When monoclinic InF₂ [C2/c] is calculated with DFT-r2SCAN, the occupation n_5s per In atom is 1.1, the In 5s-band center vs. VBM (occupied states) is -3.03 eV, the occupation n_5p per In atom is 0.5, the In 5p-band center vs. VBM (occupied states) is -5.15 eV, the occupation n_2p per F atom is 5.5 and the F 2p-band center vs. VBM (occupied states) is -5.23 eV.
When tetragonal NiPd₆In [P4/mmm] is calculated with DFT-r2SCAN, the occupation n_5p per In atom is 2.0 and the centre of gravity of the occupied In 5p states with respect to the Fermi energy is -3.73 eV.
When tetragonal La₆PdCu [I4/mmm] is calculated with DFT-r2SCAN, the occupation n_5d per La atom is 2.3, the centre of gravity of the occupied La 5d states with respect to the Fermi energy is -1.19 eV, the occupation n_4f per La atom is 0.1, the centre of gravity of the occupied La 4f states with respect to the Fermi energy is -1.01 eV, the occupation n_4d per Pd atom is 9.2 and the centre of gravity of the occupied Pd 4d states with respect to the Fermi energy is -3.22 eV.
When cubic Ba₂LuUO₆ [Fm3̄m] is calculated with r2SCAN+U, the occupation n_5p per Ba atom is 5.9, the Ba 5p-band center vs. VBM (occupied states) is -12.55 eV, the occupation n_5d per Lu atom is 1.2, the Lu 5d-band center vs. VBM (occupied states) is -3.61 eV, the occupation n_4f per Lu atom is 14 and the Lu 4f-band center vs. VBM (occupied states) is -2.52 eV.
When orthorhombic K₂NiMo₂O₈ [Cmce] is calculated with r2SCAN+U, the occupation n_3p per K atom is 6.0, the K 3p-band center vs. VBM (occupied states) is -11.49 eV, the occupation n_3d per Ni atom is 8.1, the Ni 3d-band center vs. VBM (occupied states) is -2.06 eV, the occupation n_4d per Mo atom is 3.4 and the Mo 4d-band center vs. VBM (occupied states) is -3.77 eV.
We ran DFT-r2SCAN on tetragonal AgCu₂AlSe₄ [I4̄2m] and found that its occupation n_4d per Ag atom is 9.7, its centre of gravity of the occupied Ag 4d states with respect to the Fermi energy is -3.78 eV, its occupation n_3d per Cu atom is 9.6, its centre of gravity of the occupied Cu 3d states with respect to the Fermi energy is -2.26 eV, its occupation n_3p per Al atom is 1.7 and its occupation n_4p per Se atom is 4.7.
When tetragonal NbNi₆Ga [P4/mmm] is calculated with DFT-r2SCAN, the occupation n_4d per Nb atom is 4.4, the centre of gravity of the occupied Nb 4d states with respect to the Fermi energy is -3.67 eV, the occupation n_3d per Ni atom is 8.8, the centre of gravity of the occupied Ni 3d states with respect to the Fermi energy is -2.19 eV, the occupation n_4s per Ga atom is 1.3 and the centre of gravity of the occupied Ga 4s states with respect to the Fermi energy is -7.66 eV.
When Sc2ZrCo [Pnma] is calculated with DFT-r2SCAN, the occupation n_3d per Sc atom is 1.8, the centre of gravity of the occupied Sc 3d states with respect to the Fermi energy is -1.45 eV, the occupation n_4d per Zr atom is 3.2, the centre of gravity of the occupied Zr 4d states with respect to the Fermi energy is -1.68 eV, the occupation n_3d per Co atom is 8.0 and the centre of gravity of the occupied Co 3d states with respect to the Fermi energy is -1.92 eV.
We ran DFT-r2SCAN on monoclinic Na₂HfSe₂S [C2/m] and found that its occupation n_5d per Hf atom is 2.5, its occupation n_4p per Se atom is 4.9, its Se 4p-band center vs. VBM (occupied states) is -1.77 eV, its occupation n_3p per S atom is 4.9 and its S 3p-band center vs. VBM (occupied states) is -2.33 eV.
When orthorhombic ordered Cs₀.₅Li₀.₅LaSe₂ [Cmcm] is calculated with r2SCAN+rVV10, the occupation n_5p per Cs atom is 6.0, the Cs 5p-band center vs. VBM (occupied states) is -7.33 eV, the occupation n_5d per La atom is 1.8, the occupation n_4f per La atom is 0.2, the La 4f-band center vs. VBM (occupied states) is -0.79 eV and the occupation n_4p per Se atom is 4.9.
When rhombohedral Mg₄Ag₂Zn [R3̄m] is calculated with DFT-r2SCAN, the occupation n_4d per Ag atom is 9.9, the centre of gravity of the occupied Ag 4d states with respect to the Fermi energy is -5.56 eV, the occupation n_3d per Zn atom is 10 and the centre of gravity of the occupied Zn 3d states with respect to the Fermi energy is -7.70 eV.
When monoclinic CaAu₆In₅ [C2/m] is calculated with DFT-r2SCAN, the occupation n_5d per Au atom is 9.7, the centre of gravity of the occupied Au 5d states with respect to the Fermi energy is -4.73 eV, the occupation n_5s per In atom is 1.4, the centre of gravity of the occupied In 5s states with respect to the Fermi energy is -5.40 eV, the occupation n_5p per In atom is 2.1 and the centre of gravity of the occupied In 5p states with respect to the Fermi energy is -3.57 eV.
We ran r2SCAN+rVV10 on monoclinic C₁₂H₁₀CuN₄O₄ [P2₁/c] and found that its occupation n_3d per Cu atom is 9.2, its Cu 3d-band center vs. VBM (occupied states) is -2.45 eV, its occupation n_2p per C atom is 2.8, its C 2p-band center vs. VBM (occupied states) is -4.75 eV, its occupation n_2p per O atom is 4.5 and its O 2p-band center vs. VBM (occupied states) is -4.30 eV.
When hexagonal Pt₂Zn₃Ge₂ [P6₃/mmc] is calculated with DFT-r2SCAN, the occupation n_4p per Ge atom is 2.9 and the centre of gravity of the occupied Ge 4p states with respect to the Fermi energy is -3.63 eV.
We ran DFT-r2SCAN on ZrSn2O6 [P-31m] and found that its occupation n_4d per Zr atom is 1.6, its Zr 4d-band center vs. VBM (occupied states) is -2.94 eV, its occupation n_5s per Sn atom is 0.6, its Sn 5s-band center vs. VBM (occupied states) is -6.17 eV, its occupation n_5p per Sn atom is 0.9 and its Sn 5p-band center vs. VBM (occupied states) is -3.64 eV.
When orthorhombic Y₂HfN₃ [Immm] is calculated with DFT-r2SCAN, the occupation n_4d per Y atom is 1.6, the centre of gravity of the occupied Y 4d states with respect to the Fermi energy is -3.99 eV, the occupation n_5d per Hf atom is 2.1, the centre of gravity of the occupied Hf 5d states with respect to the Fermi energy is -4.35 eV, the occupation n_2p per N atom is 4.2 and the centre of gravity of the occupied N 2p states with respect to the Fermi energy is -4.27 eV.
We ran DFT-r2SCAN on half-Heusler MnNiSb and found that its occupation n_5p per Sb atom is 3.9 and its centre of gravity of the occupied Sb 5p states with respect to the Fermi energy is -3.88 eV.
We ran r2SCAN+rVV10 on triclinic C₆H₁₂N₅NaO₅ [P1̄] and found that its occupation n_2p per C atom is 2.8, its C 2p-band center vs. VBM (occupied states) is -5.41 eV, its occupation n_2p per O atom is 5.0, its O 2p-band center vs. VBM (occupied states) is -3.70 eV, its occupation n_2p per N atom is 3.2 and its N 2p-band center vs. VBM (occupied states) is -4.34 eV.
When cubic Rb₂KAsBr₆ [Fm3̄m] is calculated with r2SCAN+rVV10, the occupation n_4p per As atom is 2.4, the occupation n_4p per Br atom is 5.5 and the Br 4p-band center vs. VBM (occupied states) is -1.45 eV.
When Sc6RuZn5 [Cmmm] is calculated with DFT-r2SCAN, the occupation n_3d per Sc atom is 2.1, the centre of gravity of the occupied Sc 3d states with respect to the Fermi energy is -1.66 eV, the occupation n_4d per Ru atom is 7.6, the centre of gravity of the occupied Ru 4d states with respect to the Fermi energy is -2.11 eV, the occupation n_3d per Zn atom is 9.9 and the centre of gravity of the occupied Zn 3d states with respect to the Fermi energy is -7.24 eV.
When rhombohedral MgCrTi(PO₄)₃ [R3c] is calculated with r2SCAN+U, the occupation n_2p per O atom is 5.1 and the O 2p-band center vs. VBM (occupied states) is -3.83 eV.
We ran r2SCAN+rVV10 on Rb2Pa2PuSe6 [C2/m] and found that its occupation n_4p per Rb atom is 6.0, its centre of gravity of the occupied Rb 4p states with respect to the Fermi energy is -12.53 eV, its occupation n_6d per Pa atom is 2.3, its occupation n_5f per Pa atom is 1.8, its centre of gravity of the occupied Pa 5f states with respect to the Fermi energy is -1.36 eV and its occupation n_6d per Pu atom is 1.8.
We ran r2SCAN+rVV10 on orthorhombic C₂H₂Cl₂Cu₂N₃ [Pnna] and found that its occupation n_3d per Cu atom is 9.5, its Cu 3d-band center vs. VBM (occupied states) is -1.88 eV, its occupation n_2p per C atom is 2.5, its C 2p-band center vs. VBM (occupied states) is -6.61 eV, its occupation n_2p per N atom is 3.6 and its N 2p-band center vs. VBM (occupied states) is -6.09 eV.
When orthorhombic CsEu(BH₄)₃ [P2₁2₁2] is calculated with DFT-r2SCAN, the occupation n_2p per B atom is 2.8, the B 2p-band center vs. VBM (occupied states) is -5.31 eV, the occupation n_1s per H atom is 1.0 and the H 1s-band center vs. VBM (occupied states) is -6.48 eV.